Computed values

crystal; case; method; remark; result
uncovered Ge(100)-p(2×2) with buckled surface dimers; reaction MoO2Cl2 → MoO2Cl* + Cl* (dissociative adsorption), 1.28 nm² supercell; RPBE//r²SCAN+rVV10; not checked against measurements; "adsorption energy before reaction (negative if bound) -0.31 eV; reaction energy (from the separated reactants to the product) -0.71 eV; reaction energy (from the separated reactants to the product, at the best site found) -0.71 eV"
F-terminated m-ZrO₂(1̄11) (18.0 F nm⁻²); ligand transfer F* + TiCl4 → Cl* + TiFCl3, which hands Cl to a top Zr atom (originally bonded to 5 F and 3 O), 1.33 nm² supercell; HSE06-D3(BJ)//r²SCAN+rVV10; "not checked against measurements; the starting site has a lower form; the surface is metastable, as it has a lower form"; "adsorption energy before reaction (negative if bound) -1.13 eV; reaction energy (from the separated reactants to the adsorbed products, before desorption) -0.65 eV; reaction energy (from the separated reactants to the separated products, in the surface's lowest form found) 0.13 eV"
clean Ir(111); reaction Pt(MeCp)Me3 → C9H15Pt* + H* (dissociative adsorption), 1.02 nm² supercell; r²SCAN+rVV10; not checked against measurements; "adsorption energy before reaction (negative if bound) -1.34 eV; reaction energy (from the separated reactants to the product) -1.84 eV; reaction energy (from the separated reactants to the product, at the best site found) -1.89 eV"
Si₀.₅Ge₀.₅ (100) (2x1, H termination, 1 H/dimer atom); reaction Si-H* + TiCl4 → Si-TiCl3* + HCl (ligand exchange on a hydrogen-ended surface), 1.22 nm² supercell; HSE06-D3(BJ)//r²SCAN+rVV10 with a ωB97M-V cluster correction; "not checked against measurements; one random arrangement of the alloy"; "adsorption energy before reaction (negative if bound) -0.56 eV; reaction energy (from the separated reactants to the separated products) 0.80 eV; reaction energy (from the separated reactants to the adsorbed products, before desorption) 0.60 eV; desorption energy of the gaseous product 0.21 eV"